Compound	Symmetry	Functional	Result
tetragonal BaScO$_{2}$F	P4/mmm, no. 123	r2SCAN	shortest Sc–F distance 2.08 Å; shortest Sc–O distance 2.08 Å; shortest Ba–O distance 2.94 Å
RuCuZn4	Cmmm	r2SCAN	shortest Ru–Zn distance 2.49 Å; shortest Cu–Zn distance 2.50 Å
tetragonal CrPd$_{12}$Zn$_{3}$	P4/mmm, no. 123	r2SCAN	shortest Cr–Pd distance 2.73 Å; minimum Pd–Pd interatomic distance 2.73 Å; shortest Pd–Zn distance 2.73 Å
kappa-Hf$_{9}$V$_{4}$S	-	r2SCAN	minimum V–V interatomic distance 2.63 Å; shortest Hf–S distance 2.64 Å; shortest Hf–V distance 2.84 Å
monoclinic LiB$_{5}$O$_{7}$(OH)$_{2}$	P2$_{1}$/c, no. 14	r2SCAN	shortest H–O distance 0.98 Å; shortest B–O distance 1.35 Å; shortest Li–O distance 1.91 Å
Au3InSn2	I4/mmm	r2SCAN	shortest Au–Sn distance 2.80 Å; shortest Au–In distance 2.84 Å
hexagonal Lu$_{2}$Ni$_{12}$P$_{7}$	P-6, no. 174	r2SCAN	shortest Ni–P distance 2.14 Å; shortest Lu–P distance 2.81 Å
trigonal RbAlMo$_{2}$O$_{8}$ (rubidium aluminium molybdate)	P-3m1, no. 164	r2SCAN	shortest Mo–O distance 1.72 Å; shortest Al–O distance 1.89 Å; shortest Rb–O distance 3.03 Å
CsY2InS4	P-6m2	r²SCAN+rVV10	shortest Y–S distance 2.75 Å; shortest In–S distance 3.20 Å; shortest Cs–S distance 3.44 Å
orthorhombic CaZr$_{2}$N$_{3}$	Immm, no. 71	r2SCAN	shortest Zr–N distance 2.06 Å; shortest Ca–N distance 2.80 Å
orthorhombic YSc$_{5}$Pt$_{6}$	Cmmm, no. 65	r2SCAN	shortest Sc–Pt distance 2.80 Å; shortest Y–Pt distance 2.94 Å
TlPuO3(SeO3)	P1	r2SCAN	shortest Se–O distance 1.71 Å; shortest Pu–O distance 1.78 Å; shortest Tl–O distance 2.59 Å